With r²SCAN+rVV10 with HSE06 band edges, we obtain for monolayer Sb2Te3 contacted by As (01-12) (remark: this method failed a lab check: a barrier's change between two contacts, against spectra) an electron barrier of -0.032 eV and a hole barrier of 0.766 eV.
Calculations on monolayer TiS3 contacted by Os (0001) with r²SCAN+rVV10 with HSE06 band edges (remark: the sheet didn't stay whole; this method failed a lab check: a barrier's change between two contacts, against spectra) yield an electron barrier of 0.076 eV and a hole barrier of 1.039 eV.